crystal, symmetry, method, formation energy [eV/atom]
MnNi2CuN, P4/mmm, r2SCAN, -0.18
Sr2HoCu2GaO7, Ima2, r2SCAN, -2.38